First-principles data

pristine W(110), reaction [C4H9N]H* + HfCl4 → [C4H9N]HfCl3* + HCl at a full inhibitor layer of butylamine (bound by BuNH2 → C4H10N* + ½ H2; 6.1 per nm²), 1.48 nm² cell, gas at 10 Pa by transition-state theory on r²SCAN+rVV10 (remark: not checked against measurements; from a constrained structure, not a true saddle; with estimated vibrations) → log10 of the attempt frequency for reaction from the adsorbed state in s⁻¹ at 250 °C 11.8, base-10 logarithm of the unimolecular rate constant from the adsorbed state in s⁻¹ at 250 °C -29.1